Computed values

Q: What does RPBE ΔSCF on r²SCAN+rVV10 geometries give for a surface W atom (bonded to H and 10 W, and to S of the adsorbate; level with the adsorbate-free surface's top heavy atom) beside reacted BuSH (split into C4H9S (on W) and H (on W)) on bare W(110) slab (adsorbed at a surface density of 0.88 × 10¹⁴ per cm²) (remark: its lab check passed, but had no case like this; other products may be lower)?
A: The core-level W 4f7/2 binding energy (from the Fermi level, calibrated to one measured line) is 31.26 eV and the core-level W 4f7/2 binding-energy shift (relative to the substrate's own line) is -0.13 eV.